DFT results

Q: What does r2SCAN molecular dynamics give for one impact of a neutral 12 eV He atom on bare (100) face of Si with tilted dimers in p(2×2) periodicity (incident along the normal, on a line that passes 1.79 Å from Si at the top and 0.84 Å from Si 1.4 Å below the top, slab at 0 K, at the moment of the greatest force on the projectile) (remark: one trajectory, not a mean)?
A: The force on the projectile is 10.0 eV/Å, the distance from the projectile to the nearest Si atom is 1.32 Å, the depth of the projectile (below the host's highest atom, negative above it) is 1.15 Å and the kinetic energy of the projectile is 4.42 eV.

Q: What does r2SCAN molecular dynamics give for one impact of a neutral 4 eV Xe atom on clean (111)-oriented platinum surface (polar angle of incidence 45°, impact parameters of 1.69 Å and 0.41 Å with respect to two first-layer Pt atoms, surface temperature 0 K, evaluated when the force on the projectile peaks) (remark: one trajectory, not a mean)?
A: The force on the projectile is 6.6 eV/Å, the distance from the projectile to the nearest Pt atom is 2.29 Å, the depth of the projectile (below the host's highest atom, negative above it) is -2.19 Å and the kinetic energy of the projectile is 2.35 eV.